Simulation summary

## one B atom adsorbed on a monolayer of h-BN
transition-state theory on HSE06//r²SCAN+rVV10 with r²SCAN+rVV10's prefactor results
remark: the same calculation in r2SCAN+rVV10 missed its lab check on barriers
rate per path of hopping in the easiest direction (25 °C): 8e+07 s⁻¹
rate per path of hopping in the easiest direction (100 °C): 9e+08 s⁻¹
rate per path of hopping in the easiest direction (250 °C): 1.5e+10 s⁻¹
rate per path of hopping in the easiest direction (400 °C): 7e+10 s⁻¹